DFT results

Hg$_2$CuSbS$_4$ in #121 / PBEsol (remark: doubtful: the cell is unstable against strain in DFT) / C$_{11}$: 77.08 GPa / C$_{12}$: 60.89 GPa / C$_{13}$: 57.06 GPa / C$_{33}$: 66.08 GPa / C$_{44}$: -5.20 GPa
Li$_2$InGaSe$_4$ in #82, +2% uniaxial strain along [001] / r²SCAN / energy relative to the unstrained structure: 0.838 meV per atom / uniaxial stress (tension positive): 0.559 GPa